Relaxed structures from a DFT study of these cases:
- bis(2,4-dimethylpentadienyl)ruthenium adsorbed on a full inhibitor layer of aniline (bound by aniline → C6H6N* + ½ H2; 5.4 per nm²) on bare Cu(111)
- the reaction Ru(dmpd)2 → Ru(dmpd)* + dmpd* (Ru(dmpd)2 = bis(2,4-dimethylpentadienyl)ruthenium) at a full inhibitor layer of aniline (bound by aniline → C6H6N* + ½ H2; 5.4 per nm²) on bare Cu(111)
- the reaction [C6H6N]* + Ru(dmpd)2 → dmpd* + [C6H6N]Ru(dmpd) (Ru(dmpd)2 = bis(2,4-dimethylpentadienyl)ruthenium) at a full inhibitor layer of aniline (bound by aniline → C6H6N* + ½ H2; 5.4 per nm²) on bare Cu(111)
- the reaction Ru(dmpd)2 → C14H21Ru* + H* (by C-H scission; Ru(dmpd)2 = bis(2,4-dimethylpentadienyl)ruthenium) at a full inhibitor layer of aniline (bound by aniline → C6H6N* + ½ H2; 5.4 per nm²) on bare Cu(111)
- bis(2,4-dimethylpentadienyl)ruthenium adsorbed on a full inhibitor layer of aniline (bound by aniline → C6H6N* + ½ H2; 5.4 per nm²), less one molecule per cell, on bare Cu(111)
- the reaction Ru(dmpd)2 → C14H21Ru* + H* (by C-H scission; Ru(dmpd)2 = bis(2,4-dimethylpentadienyl)ruthenium) at a full inhibitor layer of aniline (bound by aniline → C6H6N* + ½ H2; 5.4 per nm²), less one molecule per cell, on bare Cu(111)
- the reaction Ru(dmpd)2 → Ru(dmpd)* + dmpd* (Ru(dmpd)2 = bis(2,4-dimethylpentadienyl)ruthenium) at a full inhibitor layer of aniline (bound by aniline → C6H6N* + ½ H2; 5.4 per nm²), less one molecule per cell, on bare Cu(111)
- the reaction [C6H6N]* + Ru(dmpd)2 → dmpd* + [C6H6N]Ru(dmpd) (Ru(dmpd)2 = bis(2,4-dimethylpentadienyl)ruthenium) at a full inhibitor layer of aniline (bound by aniline → C6H6N* + ½ H2; 5.4 per nm²), less one molecule per cell, on bare Cu(111)

They can include metastable forms and reference structures, such as a clean host or a free molecule. Learned potentials proposed many of the starting structures, and made any amorphous part.

A slab (C62Cu108H70N8Ru), relaxed in r2SCAN+rVV10 with the first 54 atoms held:
249
Lattice="13.0813 0 0 -6.5407 11.3288 0 0 0 32.5" pbc="T T F"
Cu 2.907 0 6
Cu 7.267 0 6
Cu 11.628 0 6
Cu 0.727 1.259 6
Cu 5.087 1.259 6
Cu 9.448 1.259 6
Cu -1.454 2.518 6
Cu 2.907 2.518 6
Cu 7.267 2.518 6
Cu 0.727 3.776 6
Cu 5.087 3.776 6
Cu 9.448 3.776 6
Cu -1.454 5.035 6
Cu 2.907 5.035 6
Cu 7.267 5.035 6
Cu -3.634 6.294 6
Cu 0.727 6.294 6
Cu 5.087 6.294 6
Cu -1.454 7.553 6
Cu 2.907 7.553 6
Cu 7.267 7.553 6
Cu -3.634 8.811 6
Cu 0.727 8.811 6
Cu 5.087 8.811 6
Cu -5.814 10.07 6
Cu -1.453 10.07 6
Cu 2.907 10.07 6
Cu 1.454 0 8.056
Cu 5.814 0 8.056
Cu 10.174 0 8.056
Cu -0.727 1.259 8.056
Cu 3.634 1.259 8.056
Cu 7.994 1.259 8.056
Cu 1.454 2.518 8.056
Cu 5.814 2.518 8.056
Cu 10.174 2.518 8.056
Cu -0.727 3.776 8.056
Cu 3.634 3.776 8.056
Cu 7.994 3.776 8.056
Cu -2.907 5.035 8.056
Cu 1.454 5.035 8.056
Cu 5.814 5.035 8.056
Cu -0.727 6.294 8.056
Cu 3.634 6.294 8.056
Cu 7.994 6.294 8.056
Cu -2.907 7.553 8.056
Cu 1.454 7.553 8.056
Cu 5.814 7.553 8.056
Cu -5.087 8.811 8.056
Cu -0.727 8.811 8.056
Cu 3.634 8.811 8.056
Cu -2.907 10.07 8.056
Cu 1.454 10.07 8.056
Cu 5.814 10.07 8.056
Cu 8.683 0.004 10.065
Cu 6.529 1.212 10.089
Cu 2.173 1.284 10.142
Cu 10.898 1.258 10.098
Cu 4.347 2.503 10.086
Cu 8.716 2.523 10.084
Cu 10.895 3.748 10.088
Cu 2.184 3.782 10.11
Cu 6.49 3.751 10.093
Cu 0.017 5.047 10.077
Cu 4.327 5.008 10.135
Cu 8.745 4.998 10.129
Cu -2.225 6.279 10.094
Cu 2.192 6.32 10.125
Cu 6.56 6.275 10.088
Cu 0.026 7.547 10.134
Cu 4.368 7.543 10.079
Cu -2.192 8.793 10.071
Cu 2.173 8.802 10.08
Cu -0.039 10.046 10.132
Cu 4.387 10.041 10.065
Cu -4.352 10.056 10.115
Cu -6.518 11.321 10.097
Cu -2.229 11.306 10.126
Cu -0.022 2.476 10.157
Cu 8.72 7.545 10.154
Cu 6.539 8.747 10.167
Cu -1.432 5.04 12.021
Cu -1.442 7.501 12.04
Cu 2.92 10.16 11.978
Cu 11.632 0.008 12.063
Cu 5.085 1.217 12.06
Cu 9.418 1.227 12.084
Cu 7.255 2.447 12.062
Cu 0.716 3.762 12.07
Cu 7.255 4.929 12.05
Cu 5.122 6.252 12.054
Cu 3.025 7.663 12.133
Cu 7.262 10.015 12.074
Cu 2.825 0.078 12.202
Cu -1.451 2.532 12.233
Cu 2.958 2.614 12.174
Cu 5.113 3.744 12.241
Cu 9.43 3.665 12.23
Cu 2.846 5.165 12.187
Cu 9.437 6.214 12.241
Cu 0.704 6.302 12.244
Cu -3.616 8.789 12.173
Cu 0.791 8.802 12.181
Cu 5.151 8.82 12.235
Cu -1.553 10.03 12.152
Cu 0.68 11.31 12.234
Cu 0.692 1.242 12.28
Cu 7.277 7.436 12.295
N 3.958 3.332 13.827
N 10.763 3.309 13.846
N 1.885 5.992 13.833
N 3.888 8.601 13.777
N -2.619 9.362 13.839
N 0.556 10.065 13.766
N 1.818 0.75 13.882
H 7.283 4.235 13.923
N 8.374 6.748 13.889
H -2.337 4.314 14.035
H -1.497 6.867 13.996
H 3.402 9.478 13.976
H -0.354 9.645 13.963
H 3.509 4.206 14.099
H 2.323 6.883 14.061
H 7.132 9.656 14.09
H 5.158 0.905 14.162
H 2.274 1.609 14.181
H -3.055 10.221 14.17
H 0.714 3.586 14.253
H 5.102 6.241 14.345
H -4.3 7.608 14.25
H 11.603 0.786 14.377
H 8.343 0.98 14.56
C 7.592 4.636 14.897
C 4.324 2.707 15.029
C 8.141 5.918 14.997
C -1.679 7.365 14.955
C 4.287 8.121 15.035
C -2.256 8.64 14.991
C -5.637 10.11 15.038
C 1.088 10.339 15.045
C 1.513 0.04 15.052
C 4.924 1.446 15.084
C 10.895 2.694 15.099
C 1.556 5.408 15.062
C 0.968 4.145 15.158
C 4.888 6.873 15.21
C 8.212 0.241 15.349
C 11.37 1.386 15.258
H 6.98 2.839 15.877
H 0.433 8.462 15.852
C 7.402 3.827 16.005
H 3.603 9.888 16.047
H -0.9 5.703 16.051
C -1.34 6.689 16.117
C 0.875 9.422 16.083
C 4.061 3.357 16.245
H 3.594 4.333 16.23
H 10.238 4.442 16.154
H 2.296 7.075 16.208
H 6.772 8.421 16.15
C 4.047 8.908 16.171
C 7.224 9.401 16.206
C 1.862 0.571 16.305
C 5.24 0.863 16.301
C 10.625 3.436 16.258
C 1.844 6.092 16.255
C 8.477 6.361 16.287
C -2.487 9.199 16.257
H -2.951 10.173 16.321
H -0.84 11.217 16.323
H 2.345 1.537 16.351
H 0.246 2.607 16.441
C 0.695 3.586 16.395
H -4.175 7.346 16.409
C 11.604 0.868 16.523
C 5.209 6.424 16.482
H 5.671 5.456 16.597
H 5.457 11.195 16.616
C 8.504 0.569 16.665
H 8.898 1.55 16.883
C 7.731 4.288 17.276
C 8.267 5.563 17.402
C -1.553 7.27 17.362
C -2.133 8.532 17.419
C 4.362 8.451 17.438
C 1.18 9.751 17.393
C -5.511 9.942 17.441
C 4.973 1.516 17.498
C 4.387 2.774 17.459
C 10.861 2.916 17.519
C 1.566 5.528 17.489
C -4.931 11.204 17.478
C 0.99 4.267 17.571
C 4.944 7.2 17.605
C 11.365 1.628 17.663
C 1.717 10.999 17.695
H 7.569 3.66 18.142
H 0.991 9.025 18.176
H -1.271 6.737 18.262
H 4.159 9.089 18.292
H 7.385 9.379 18.349
H 1.893 0.326 18.423
H 5.224 1.044 18.439
H 4.173 3.311 18.377
H 10.644 3.526 18.389
H 8.538 5.949 18.38
H 1.808 6.088 18.388
H -2.321 9.011 18.374
H 0.764 3.813 18.529
H 11.564 1.215 18.646
H 5.212 6.835 18.59
H 1.942 11.271 18.721
H 8.644 2.203 19.763
H 6.834 1.978 19.87
H 4.632 4.977 20.035
H -2.617 5.438 20.132
C 9.109 2.736 20.581
C 6.32 2.51 20.656
C 6.358 3.94 20.733
C 7.57 4.679 20.72
H 10.118 2.393 20.793
C 8.89 4.132 20.765
H 5.361 2.069 20.912
H 7.481 5.748 20.904
C 5.087 4.702 20.993
C 10.033 5.063 21.067
H 4.365 4.085 21.527
H -2.255 4.534 21.597
H 5.254 5.622 21.557
H -3.36 5.922 21.664
Ru 7.706 3.055 22.23
H 8.476 0.344 22.726
H 10.657 1.15 22.704
C 8.066 1.189 23.272
H 11.104 2.732 23.369
C 10.504 1.837 23.536
C 9.04 2.141 23.714
H 5.33 3.806 23.678
H 6.453 5.922 23.773
H 7.217 0.927 23.885
C 6.246 3.246 23.85
C 7.397 4.032 24.141
H 8.199 6.044 24.052
C 8.698 3.439 24.179
H 6.084 2.297 24.339
C 7.289 5.519 24.346
H 10.881 1.342 24.437
H 9.53 4.113 24.37
H 7.094 5.739 25.4

A slab (C62Cu108H70N8Ru), relaxed in r2SCAN+rVV10 with the first 54 atoms held:
249
Lattice="13.0813 0 0 -6.5407 11.3288 0 0 0 32.5" pbc="T T F"
Cu 2.907 0 6
Cu 7.267 0 6
Cu 11.628 0 6
Cu 0.727 1.259 6
Cu 5.087 1.259 6
Cu 9.448 1.259 6
Cu -1.454 2.518 6
Cu 2.907 2.518 6
Cu 7.267 2.518 6
Cu 0.727 3.776 6
Cu 5.087 3.776 6
Cu 9.448 3.776 6
Cu -1.454 5.035 6
Cu 2.907 5.035 6
Cu 7.267 5.035 6
Cu -3.634 6.294 6
Cu 0.727 6.294 6
Cu 5.087 6.294 6
Cu -1.454 7.553 6
Cu 2.907 7.553 6
Cu 7.267 7.553 6
Cu -3.634 8.811 6
Cu 0.727 8.811 6
Cu 5.087 8.811 6
Cu -5.814 10.07 6
Cu -1.453 10.07 6
Cu 2.907 10.07 6
Cu 1.454 0 8.056
Cu 5.814 0 8.056
Cu 10.174 0 8.056
Cu -0.727 1.259 8.056
Cu 3.634 1.259 8.056
Cu 7.994 1.259 8.056
Cu 1.454 2.518 8.056
Cu 5.814 2.518 8.056
Cu 10.174 2.518 8.056
Cu -0.727 3.776 8.056
Cu 3.634 3.776 8.056
Cu 7.994 3.776 8.056
Cu -2.907 5.035 8.056
Cu 1.454 5.035 8.056
Cu 5.814 5.035 8.056
Cu -0.727 6.294 8.056
Cu 3.634 6.294 8.056
Cu 7.994 6.294 8.056
Cu -2.907 7.553 8.056
Cu 1.454 7.553 8.056
Cu 5.814 7.553 8.056
Cu -5.087 8.811 8.056
Cu -0.727 8.811 8.056
Cu 3.634 8.811 8.056
Cu -2.907 10.07 8.056
Cu 1.454 10.07 8.056
Cu 5.814 10.07 8.056
Cu 8.682 0.002 10.064
Cu 6.529 1.21 10.088
Cu 2.172 1.283 10.141
Cu 10.897 1.256 10.097
Cu 4.346 2.502 10.086
Cu 8.715 2.522 10.084
Cu 6.488 3.749 10.093
Cu 10.894 3.746 10.089
Cu 2.183 3.78 10.11
Cu 0.016 5.045 10.077
Cu 4.325 5.006 10.134
Cu 8.744 4.996 10.129
Cu -2.226 6.277 10.094
Cu 2.191 6.318 10.123
Cu 6.56 6.273 10.087
Cu 0.025 7.546 10.132
Cu 4.367 7.541 10.079
Cu -2.194 8.791 10.07
Cu 2.171 8.8 10.08
Cu -0.04 10.044 10.131
Cu 4.386 10.039 10.065
Cu -4.353 10.055 10.114
Cu -6.519 11.32 10.096
Cu -2.23 11.305 10.125
Cu -0.023 2.474 10.156
Cu 8.72 7.543 10.152
Cu 6.537 8.745 10.166
Cu -1.432 5.04 12.021
Cu -1.443 7.5 12.039
Cu 2.918 10.159 11.978
Cu 11.631 0.008 12.063
Cu 5.084 1.216 12.059
Cu 9.416 1.225 12.082
Cu 7.254 2.447 12.062
Cu 0.714 3.761 12.068
Cu 7.254 4.927 12.051
Cu 5.121 6.251 12.052
Cu 3.025 7.664 12.132
Cu 7.26 10.014 12.073
Cu 2.823 0.078 12.201
Cu -1.453 2.531 12.233
Cu 2.957 2.613 12.172
Cu 5.112 3.743 12.241
Cu 9.429 3.663 12.235
Cu 2.844 5.165 12.185
Cu 9.436 6.214 12.239
Cu 0.703 6.302 12.242
Cu -3.617 8.789 12.172
Cu 0.789 8.802 12.183
Cu 5.151 8.82 12.235
Cu -1.554 10.029 12.15
Cu 0.678 11.309 12.233
Cu 0.69 1.241 12.279
Cu 7.276 7.436 12.293
N 3.955 3.331 13.826
N 10.763 3.319 13.844
N 1.885 5.995 13.83
N 3.887 8.606 13.776
N -2.623 9.366 13.836
N 0.551 10.067 13.766
N 1.816 0.752 13.881
H 7.288 4.236 13.926
N 8.375 6.751 13.885
H -2.328 4.324 14.032
H -1.504 6.871 14.004
H 3.401 9.484 13.974
H -0.359 9.648 13.965
H 3.503 4.204 14.095
H 2.324 6.886 14.056
H 7.132 9.659 14.098
H 5.157 0.906 14.179
H 2.273 1.613 14.177
H -4.298 7.612 14.245
H -3.059 10.226 14.165
H 0.71 3.591 14.26
H 5.102 6.247 14.347
H 11.605 0.797 14.38
H 8.338 0.985 14.551
C 7.592 4.642 14.899
C 4.321 2.713 15.033
C 8.139 5.925 14.996
C -1.683 7.373 14.96
C 4.286 8.129 15.034
C -2.259 8.649 14.992
C -5.638 10.117 15.043
C 1.083 10.347 15.044
C 1.511 0.047 15.053
C 4.923 1.454 15.097
C 10.893 2.704 15.099
C 1.553 5.416 15.061
C 0.964 4.153 15.163
C 4.887 6.881 15.212
C 8.209 0.249 15.343
C 11.369 1.397 15.26
H 6.978 2.849 15.885
H 0.429 8.473 15.859
C 7.4 3.838 16.011
H 3.602 9.897 16.045
H -0.905 5.717 16.063
C -1.343 6.703 16.125
C 0.872 9.434 16.086
C 4.057 3.373 16.244
H 3.588 4.347 16.22
H 10.233 4.453 16.151
H 2.293 7.088 16.2
H 6.772 8.432 16.163
C 4.045 8.917 16.17
C 7.222 9.412 16.215
C 1.86 0.583 16.304
C 5.243 0.883 16.32
H 2.341 1.55 16.348
C 10.62 3.448 16.257
C 1.841 6.106 16.251
C 8.474 6.373 16.284
C -2.488 9.214 16.255
H -2.95 10.19 16.314
H -0.834 11.238 16.349
C 0.69 3.6 16.402
H -4.179 7.358 16.404
C 11.601 0.88 16.525
H 0.241 2.622 16.453
C 5.205 6.432 16.484
H 5.666 5.464 16.6
H 5.455 11.207 16.621
C 8.504 0.581 16.656
H 8.899 1.563 16.87
C 7.725 4.304 17.28
C 8.26 5.58 17.402
C -1.556 7.29 17.368
C 4.358 8.46 17.438
C -2.134 8.552 17.42
C 1.181 9.766 17.393
C -5.512 9.958 17.447
C 4.977 1.546 17.511
C 4.386 2.802 17.461
C 10.855 2.929 17.518
C 1.563 5.547 17.488
C -4.933 11.22 17.48
C 0.986 4.287 17.575
C 4.938 7.208 17.606
C 11.359 1.641 17.665
C 1.72 11.015 17.69
H 7.559 3.68 18.149
H 0.993 9.043 18.18
H -1.271 6.763 18.271
H 4.154 9.098 18.291
H 1.891 0.347 18.423
H 4.171 3.347 18.375
H 10.636 3.539 18.388
H 8.526 5.972 18.378
H 1.804 6.111 18.383
H -2.322 9.036 18.373
H 7.385 9.399 18.358
H 5.234 1.085 18.457
H 0.761 3.837 18.536
H 11.557 1.229 18.648
H 5.202 6.842 18.592
H 1.948 11.29 18.714
H 8.66 2.259 19.811
H 6.858 1.995 19.959
H -2.694 5.56 20.027
H 4.591 4.967 20.082
C 9.123 2.834 20.601
C 6.343 2.54 20.736
C 8.871 4.229 20.742
C 7.537 4.74 20.71
H 10.145 2.524 20.809
C 6.345 3.97 20.77
H 7.424 5.811 20.865
H 5.402 2.081 21.027
C 5.062 4.71 21.037
C 9.996 5.199 20.985
H -2.262 4.707 21.504
H 4.359 4.083 21.585
H 5.217 5.638 21.591
H -3.403 6.065 21.567
Ru 7.745 3.172 22.266
H 8.621 0.507 22.831
H 10.772 1.374 22.763
H 11.164 3.008 23.333
C 8.19 1.352 23.36
C 10.606 2.098 23.56
H 5.368 3.881 23.735
C 9.135 2.353 23.754
H 6.406 6.037 23.759
C 6.306 3.361 23.91
H 7.36 1.08 23.993
H 8.155 6.231 23.977
C 8.754 3.653 24.183
C 7.432 4.196 24.153
H 9.565 4.362 24.336
C 7.274 5.684 24.316
H 6.187 2.421 24.429
H 11.02 1.67 24.478
H 7.105 5.93 25.369

A slab (C56Cu108H64N7Ru), relaxed in r2SCAN+rVV10 with the first 54 atoms held:
236
Lattice="13.0813 0 0 -6.5407 11.3288 0 0 0 32.5" pbc="T T F"
Cu 2.907 0 6
Cu 7.267 0 6
Cu 11.628 0 6
Cu 0.727 1.259 6
Cu 5.087 1.259 6
Cu 9.448 1.259 6
Cu -1.454 2.518 6
Cu 2.907 2.518 6
Cu 7.267 2.518 6
Cu 0.727 3.776 6
Cu 5.087 3.776 6
Cu 9.448 3.776 6
Cu -1.454 5.035 6
Cu 2.907 5.035 6
Cu 7.267 5.035 6
Cu -3.634 6.294 6
Cu 0.727 6.294 6
Cu 5.087 6.294 6
Cu -1.454 7.553 6
Cu 2.907 7.553 6
Cu 7.267 7.553 6
Cu -3.634 8.811 6
Cu 0.727 8.811 6
Cu 5.087 8.811 6
Cu -5.814 10.07 6
Cu -1.453 10.07 6
Cu 2.907 10.07 6
Cu 1.454 0 8.056
Cu 5.814 0 8.056
Cu 10.174 0 8.056
Cu -0.727 1.259 8.056
Cu 3.634 1.259 8.056
Cu 7.994 1.259 8.056
Cu 1.454 2.518 8.056
Cu 5.814 2.518 8.056
Cu 10.174 2.518 8.056
Cu -0.727 3.776 8.056
Cu 3.634 3.776 8.056
Cu 7.994 3.776 8.056
Cu -2.907 5.035 8.056
Cu 1.454 5.035 8.056
Cu 5.814 5.035 8.056
Cu -0.727 6.294 8.056
Cu 3.634 6.294 8.056
Cu 7.994 6.294 8.056
Cu -2.907 7.553 8.056
Cu 1.454 7.553 8.056
Cu 5.814 7.553 8.056
Cu -5.087 8.811 8.056
Cu -0.727 8.811 8.056
Cu 3.634 8.811 8.056
Cu -2.907 10.07 8.056
Cu 1.454 10.07 8.056
Cu 5.814 10.07 8.056
Cu 6.533 1.21 10.096
Cu 10.893 1.231 10.072
Cu 2.175 1.28 10.138
Cu -0.001 2.475 10.111
Cu 4.347 2.502 10.088
Cu 8.711 2.514 10.063
Cu 2.176 3.779 10.114
Cu 6.488 3.751 10.098
Cu 10.905 3.754 10.071
Cu 4.319 5.003 10.139
Cu 8.729 5.03 10.092
Cu 0.005 5.054 10.092
Cu -2.217 6.28 10.108
Cu 2.187 6.316 10.131
Cu 6.552 6.28 10.09
Cu 4.362 7.537 10.084
Cu 0.025 7.551 10.149
Cu -2.187 8.791 10.081
Cu 2.173 8.799 10.094
Cu -0.034 10.046 10.14
Cu 4.388 10.033 10.078
Cu -4.353 10.057 10.113
Cu -6.521 11.319 10.099
Cu -2.224 11.303 10.129
Cu 2.145 11.326 10.066
Cu -4.357 7.554 10.161
Cu 6.536 8.746 10.165
Cu 7.256 4.939 12.047
Cu 2.932 10.155 11.992
Cu 11.626 0.002 12.088
Cu 5.096 1.216 12.064
Cu 9.449 1.267 12.084
Cu 7.282 2.462 12.062
Cu 11.601 2.488 12.117
Cu 0.673 3.737 12.061
Cu 9.464 3.726 12.096
Cu -1.479 4.986 12.085
Cu 5.113 6.237 12.055
Cu -1.436 7.493 12.065
Cu 7.252 10.011 12.072
Cu 2.815 0.085 12.191
Cu 2.959 2.605 12.172
Cu 2.81 5.133 12.189
Cu 9.46 6.237 12.246
Cu 0.685 6.297 12.245
Cu 3.01 7.637 12.151
Cu -3.604 8.811 12.183
Cu 0.791 8.813 12.214
Cu 5.148 8.796 12.245
Cu -1.52 10.031 12.163
Cu 0.705 11.318 12.228
Cu 0.67 1.248 12.277
Cu 5.117 3.738 12.257
Cu 7.29 7.428 12.297
N 3.957 3.32 13.841
N 3.95 8.415 13.803
N -2.602 9.495 13.82
N 0.688 10.12 13.815
N 1.822 0.77 13.863
H 7.801 4.137 13.864
N 1.785 5.894 13.858
N 8.437 6.785 13.895
H 0.225 3.683 14.088
H 3.457 4.167 14.11
H 2.292 6.73 14.141
H -1.567 6.982 14.106
H 3.489 9.285 14.07
H 7.269 9.614 14.067
H -0.218 9.757 14.108
H -3.033 10.372 14.11
H 9.048 0.734 14.216
H 5.515 1.101 14.183
H 2.265 1.636 14.165
H 5.211 6.016 14.178
H -4.309 7.673 14.261
C 8.007 4.559 14.856
C 1.43 0.097 15.031
C 4.355 2.714 15.045
C 0.551 4.126 15.034
C 1.329 5.289 15.035
C 8.328 5.913 14.989
C -1.705 7.543 15.036
C 4.359 7.827 15.012
C -2.244 8.835 15.01
C -5.654 10.138 15.017
C 1.389 10.397 15.002
C 8.836 0.131 15.1
C 5.15 1.568 15.103
C 4.98 6.579 15.088
H 7.678 2.664 15.789
C 7.94 3.703 15.944
H 6.732 8.463 16.137
H 0.412 8.834 16.113
H -0.453 2.624 16.177
C 0.149 3.525 16.217
H 3.32 4.163 16.244
H -1.048 5.894 16.221
C -1.405 6.914 16.234
C 4.135 8.519 16.209
C -2.458 9.474 16.242
H 3.732 9.518 16.162
C 7.115 9.472 16.19
C 1.091 9.677 16.172
H 6.152 0.149 16.345
C 9.383 0.497 16.323
C 1.632 0.698 16.283
C 5.53 1.029 16.324
H 2.073 1.685 16.328
C 3.943 3.28 16.262
H 5.836 5.083 16.345
C 1.665 5.847 16.282
C 5.337 6.039 16.314
C 8.571 6.38 16.291
H 2.249 6.761 16.315
H -2.893 10.465 16.255
H 10.063 1.341 16.365
H -4.254 7.422 16.44
C 8.184 4.183 17.228
C 0.534 4.057 17.444
C 8.496 5.531 17.383
C -1.59 7.573 17.445
C 4.456 7.963 17.436
C -2.122 8.858 17.437
C -5.776 10.085 17.424
C 1.609 10.073 17.395
C 1.292 0.043 17.458
C 5.129 1.61 17.522
C 4.328 2.744 17.479
C 1.282 5.23 17.463
C 5.059 6.712 17.5
C 2.483 11.155 17.487
H 8.118 3.517 18.08
H 4.26 8.534 18.338
H 1.329 9.52 18.286
H 7.055 9.558 18.337
H 9.423 0.144 18.441
H 1.463 0.543 18.406
H 3.995 3.225 18.393
H 0.25 3.556 18.361
H 1.581 5.675 18.407
H 8.682 5.942 18.37
H 5.337 6.271 18.45
H -1.346 7.077 18.377
H -2.293 9.391 18.367
H 5.44 1.177 18.466
H 10.367 2.53 18.481
H 11.659 1.324 18.873
C 11.011 2.105 19.246
H 10.314 4.649 19.359
H -1.065 5.001 19.559
C -1.923 4.515 20.033
H 12.278 0.134 20.112
C -1.617 3.053 20.22
H 7.791 0.445 20.361
H 2.428 10.405 20.406
H 7.575 2.261 20.534
H 8.485 3.827 20.602
C 8.668 0.029 20.834
C 8.381 2.817 20.992
H -2.123 5.029 20.975
C 11.893 0.214 21.119
Ru 10.167 1.562 21.178
C -1.001 2.669 21.44
H 5.295 10.588 21.636
C 12.193 1.336 21.941
H -0.802 3.47 22.149
C 8.884 0.128 22.246
C 8.705 2.656 22.367
H 3.362 9.568 22.371
H 9.398 4.669 22.638
C 8.83 1.358 22.95
C 2.787 10.238 23.01
C 9.002 3.848 23.236
H 1.905 9.685 23.346
C -0.52 1.154 23.389
H 0.564 1.039 23.487
H 8.079 4.207 23.703
H 12.104 0.249 23.788
H 3.383 10.486 23.89
H 9.126 1.324 23.996
H -0.828 2.003 24.002
H 9.714 3.614 24.028
